{"formula": "MoHfGe (001)", "sg": "Pnma", "case": "d_slab = 12.4 Å", "xc": "DFT-PBEsol", "WF [eV]": 4.39}
{"formula": "AgBa2", "sg": "P-3m1", "xc": "TM", "computed bandgap energy [eV]": 0.00}
{"formula": "Ag2BaBSe4", "sg": "I-42m", "xc": "r2SCAN+D3(BJ)+SOC", "electronic density of states near the Fermi level (within about 0.2 eV) [states/eV per atom]": 0.404}
{"formula": "TaNb3S8", "sg": "R-3m", "xc": "rVV10", "formation enthalpy [eV per atom]": -1.14}
{"formula": "MgHfZn", "sg": "P4/nmm", "xc": "DFT-HSE06", "computed bandgap energy [eV]": 0.00}
{"formula": "CoMgAs (010)", "sg": "Pnma", "case": "d_slab = 5.9 Å", "xc": "DFT-PBEsol", "electronic density of states near the Fermi level (within about 0.2 eV) [states/eV per atom]": 0.845}
{"formula": "Ba2SiSe5", "sg": "Cm", "case": "point defect Va_Se (q = 0) (site 3 of 4), 32-atom simulation cell", "xc": "DFT-HSE06", "computed max. energy gap near EF [eV]": 2.040, "computed HOMO-LUMO gap [eV]": 2.040}
{"formula": "Cu3Ag2 (100)", "sg": "P4/mmm", "case": "d_slab = 9.8 Å", "xc": "DFT-PBEsol", "E_surf [J/m2]": 1.50}
{"formula": "Ca2SnBiO6", "sg": "R3", "xc": "DFT-r2SCAN", "electronic density of states near the Fermi level (within about 0.4 eV) [states/eV per atom]": 0.208}
{"formula": "BiCaO2Br", "sg": "P21/m", "xc": "DFT-PBEsol", "electron effective mass m* [m₀]": 0.65}
{"formula": "Sn2Pb4Se3Te3", "sg": "P1", "case": "point defect Te_Se (q = 0) (site 2 of 3), relative to the pure elements, supercell of 24 atoms", "xc": "AM05", "remark": "doubtful: it includes the strain energy of another functional's geometry", "defect formation enthalpy ΔHf [eV]": 0.36}
{"formula": "Al7As6Sb", "sg": "R3m", "case": "point defect As_i (q = 0), relative to the pure elements, supercell of 42 atoms", "xc": "MS1", "remark": "doubtful: it includes the strain energy of another functional's geometry", "defect formation enthalpy ΔHf [eV]": 3.06}
{"formula": "BaAl2Si2", "sg": "I4/mmm", "case": "(101) surface, 12.0 Å film", "xc": "DFT-PBEsol", "E_surf [J/m2]": 0.85}
{"formula": "MoNb5Ti2 (100)", "sg": "I4/mmm", "case": "d_slab = 9.1 Å", "xc": "DFT-PBEsol", "electronic density of states near the Fermi level (within about 0.2 eV) [states/eV per atom]": 1.391}
{"formula": "Mo4Ti (0001)", "sg": "R-3m", "case": "d_slab = 9.1 Å", "xc": "DFT-r2SCAN", "electronic density of states near the Fermi level (within about 0.2 eV) [states/eV per atom]": 0.740}
{"formula": "EuSeS", "sg": "Cm", "xc": "PET-OMat-S (machine-learned potential)", "compression modulus [GPa]": 33}
{"formula": "ZnNiHfMg (110)", "sg": "F-43m", "case": "d_slab = 11.1 Å", "xc": "DFT-HSE06", "computed bandgap energy [eV]": 0.00}
{"formula": "Au4Ta", "sg": "I4/mmm", "case": "point defect Nb_Ta, 1/5 substitution", "xc": "MS1", "remark": "doubtful: it includes the strain energy of another functional's geometry", "substitution energy [eV]": -0.23}
{"formula": "IrYLa2O7", "sg": "Ama2", "xc": "r2SCAN+rVV10", "remark": "doubtful: it includes the strain energy of another functional's geometry", "formation enthalpy [eV per atom]": -2.94}
{"formula": "Mn4CrNb5", "sg": "P4/mmm", "xc": "PET-OMat-S (machine-learned potential)", "remark": "without LO-TO splitting", "highest phonon wavenumber at q = 0 (without LO–TO splitting) [1/cm]": 295}
{"formula": "TaNb2Si2", "sg": "P4/mbm", "xc": "PET-OMAD-S (machine-learned potential)", "compression modulus [GPa]": 183}
{"formula": "Ga2MnMo3C2", "sg": "P3m1", "xc": "DFT-HSE06", "electronic density of states near the Fermi level (within about 0.4 eV) [states/eV per atom]": 0.392, "near-EF spin polarization [%]": 8.95, "largest atomic spin magnetic moment [μB]": 3.241}
{"formula": "In3Sc2 (100)", "sg": "P4/m", "case": "d_slab = 17.7 Å", "xc": "DFT-HSE06", "computed bandgap energy [eV]": 0.00}
{"formula": "AcHBrI", "sg": "R3m", "case": "Se substituting for Br, 1 in 7", "xc": "MS-B86bl", "net spin magnetization integrated over the cell [μB]": 0.999, "largest atomic spin magnetic moment [μB]": 0.433}
{"formula": "Cr5MgSe8", "sg": "I-4m2", "case": "point defect Mo_Cr (4-fold site), 1/10 substitution", "xc": "SOGGA", "net spin magnetization integrated over the cell [μB]": 31.97, "largest atomic spin magnetic moment [μB]": 3.590}
{"formula": "Ga2Sc5Te", "sg": "Fmmm", "case": "point defect Va_Te (q = 0), relative to the pure elements, supercell of 32 atoms", "xc": "r2SCAN-L", "remark": "doubtful: it includes the strain energy of another functional's geometry", "defect formation enthalpy ΔHf [eV]": 3.90}
{"formula": "Hf3Te2", "sg": "I4/mmm", "case": "point defect Al_Hf (10-fold site), 16.7% Al substitution", "xc": "rVV10", "electronic density of states near the Fermi level (within about 0.4 eV) [states/eV per atom]": 0.627}
{"formula": "chromium monogermanide", "case": "(10-10) surface slab, ca. 12 Å thick, outermost germanium exchanged for lead", "xc": "BEEF-vdW", "remark": "doubtful", "total magnetic moment per atom [Bohr magnetons per atom]": 0.14}
{"formula": "Rh3Zr2Hf", "case": "(001) surface slab, slab thickness of about 15 Å, indexed in the ordered cell, Rh atoms nearest the surface replaced with Ni", "xc": "HISS", "WF [eV]": 3.58}
{"formula": "Y2IrNiB2N2", "sg": "P-4m2", "case": "neutral Ir vacancy, 32-atom cell", "xc": "DFT (LDA)", "electronic density of states near the Fermi level (within about 0.4 eV) [states/eV per atom]": 0.307}
{"formula": "magnesium iodide", "sg": "R-3m", "case": "two-dimensional structure, 1L", "xc": "HISS", "computed direct gap Eg,dir [eV]": 5.568, "directionally averaged hole effective mass (harmonic mean) [m₀]": 0.589}
{"formula": "SnTiHfS6", "sg": "Cm", "xc": "DFT-r2SCAN", "directionally averaged hole effective mass (harmonic mean) [m₀]": 0.908}